First-principles data

| formula | space group | functional | density [g/cm³] | average nearest-neighbor distance [Å] | a [Å] | cell length c [Å] | Sb-site bond length averaged over the 3 nearest neighbours [Å] |
|---|---|---|---|---|---|---|---|
| CoLaSb | I41md | r²SCAN | 7.458 | 2.738 | 4.374 | 14.88 | 2.503 |